Computed values

Nb4N5 [I4/m, No. 87], +1.6% biaxial strain in the (001) plane, other dimensions held
functional: DFT-PBEsol
lowest zone-center optical phonon frequency (negative if imaginary): 112.5 cm^-1

BiSrAsO6 [P312, No. 149], +2.4% biaxial strain in the (0001) plane
functional: DFT-PBEsol
lowest zone-center optical phonon frequency (negative if imaginary): 109.8 cm^-1

VZr3Hf2N6 [P-62m, No. 189]
functional: DFT-PBEsol
lowest zone-center optical phonon frequency (negative if imaginary): 158.7 cm^-1

TaRuO4 [I41md, No. 109]
functional: DFT-HSE06
lowest zone-center optical phonon frequency (negative if imaginary): 123.7 cm^-1